Hf4Co7Ge6 [No. 229] was studied in vdW-DF3-opt1, where its density of states within about 0.4 eV of the Fermi level equals 0.512 states/eV per atom. Within r²SCAN, a neutral P interstitial in In8P7As [Pmmm] (32-atom cell) is found to have a density of states within about 0.4 eV of the Fermi level of 0.267 states/eV per atom. A phosphorus atom occupying a carbon lattice site (PC) (site 4 of 6) in Nb2W3MoC6 [No. 25] (x_P = 8.33%) was studied in GGA-PBEsol, where its density of states within about 0.4 eV of the Fermi level equals 0.412 states/eV per atom. Within r²SCAN, a neutral missing strontium atom (VSr) in SrIrCuZn [No. 160] (32 atoms/cell) is found to have a density of states within about 0.4 eV of the Fermi level of 0.419 states/eV per atom. Within r²SCAN, Ta5Nb6Pd [No. 71] is found to have a density of states within about 0.4 eV of the Fermi level of 0.975 states/eV per atom. Within r²SCAN, a neutral missing zirconium atom (VZr) (site 1 of 2) in ordered Zr0.5Ti0.5N [No. 164] (48 atoms/cell) is found to have a density of states within about 0.4 eV of the Fermi level of 0.348 states/eV per atom. YAg4Al8 [C2/m] was studied in GGA-PBEsol, where its density of states within about 0.4 eV of the Fermi level equals 0.301 states/eV per atom. Within GGA-PBEsol, Nb substituting for W in WMnRu2 [Fm-3m] (1 in 8) is found to have a density of states within about 0.4 eV of the Fermi level of 0.594 states/eV per atom, a spin polarisation near the Fermi level of 27.37 %, a net spin moment of the cell of 35.68 μB and a largest spin moment on one atom of 3.528 μB. Within HSE, VNi2Si3 [No. 160] is found to have a density of states within about 0.4 eV of the Fermi level of 0.317 states/eV per atom. Within GGA-PBEsol, a copper atom occupying a rhodium lattice site (CuRh) (site 4 of 4) in Ru3Rh4Co7 [No. 156] (x_Cu = 8.33%) is found to have a density of states within about 0.4 eV of the Fermi level of 1.145 states/eV per atom, a spin polarisation near the Fermi level of -11.75 %, a net spin moment of the cell of 33.24 μB and a largest spin moment on one atom of 1.751 μB. A zirconium atom occupying a scandium lattice site (ZrSc) (8-fold site) in Sc5Ge3 [No. 193] (1 out of 20) was studied in GGA-PBEsol, where its density of states within about 0.4 eV of the Fermi level equals 0.697 states/eV per atom. Within GGA-PBEsol, a neutral missing sulfur atom (VS) (site 1 of 3) in Y6BS5 [No. 12] (36 atoms/cell) is found to have a density of states within about 0.4 eV of the Fermi level of 0.328 states/eV per atom. An indium atom occupying a zinc lattice site (InZn) (6-fold site) in SrZn5 [No. 191] (1 out of 30) was studied in r²SCAN, where its density of states within about 0.4 eV of the Fermi level equals 0.348 states/eV per atom. Within GGA-PBEsol, a neutral silicon-on-tin antisite defect (SiSn) in ordered Si0.5Ge0.25Sn0.25 [No. 164] (32 atoms/cell) is found to have a density of states within about 0.4 eV of the Fermi level of 0.073 states/eV per atom. A lead atom occupying a tin lattice site (PbSn) in Zr5Sn3P [No. 193] (1 out of 12) was studied in BEEF-vdW, where its density of states within about 0.4 eV of the Fermi level equals 0.540 states/eV per atom. Within r²SCAN, SrLaNiO4 [No. 63] is found to have a density of states within about 0.4 eV of the Fermi level of 0.157 states/eV per atom. Within PBEsol+D3(BJ), an arsenic atom occupying a germanium lattice site (AsGe) in BaMgAgGe2 [No. 119] (1 out of 10) is found to have a density of states within about 0.4 eV of the Fermi level of 0.267 states/eV per atom. Within optPBE-vdW, the neutral carbon self-interstitial (C_i) in Hf3Ti2W3C4 [No. 156] (48 atoms/cell) (remark: doubtful: the cells may differ in a second way, such as a distortion that only some of them made, so their differences needn't come from the stated change) is found to have a density of states within about 0.4 eV of the Fermi level of 0.685 states/eV per atom. Within GGA-PBEsol, LaIrPdAs2 [No. 129] is found to have a density of states within about 0.4 eV of the Fermi level of 0.444 states/eV per atom. A lanthanum atom occupying a strontium lattice site (LaSr) in Ba5Sr4Ca4 [No. 2] (1 out of 8) was studied in vdW-DF2, where its density of states within about 0.4 eV of the Fermi level equals 1.305 states/eV per atom. Within GGA-PBEsol, a neutral missing germanium atom (VGe) in LaNiAl4Ge2 [No. 166] (32 atoms/cell) is found to have a density of states within about 0.4 eV of the Fermi level of 0.305 states/eV per atom. Fe substituting for V (next to 2 Al, 6 Cr and 6 V) in V6Cr5Al [Immm] (16.7% Fe) was studied in GGA-PBEsol, where its density of states within about 0.4 eV of the Fermi level equals 0.848 states/eV per atom. Within GGA-PBEsol, Sr2Au3Ga4Sb [No. 21] is found to have a density of states within about 0.4 eV of the Fermi level of 0.382 states/eV per atom. Within r²SCAN, a carbon atom occupying a boron lattice site (CB) in iridium monoboride [No. 187] (1 out of 18) is found to have a density of states within about 0.4 eV of the Fermi level of 0.322 states/eV per atom.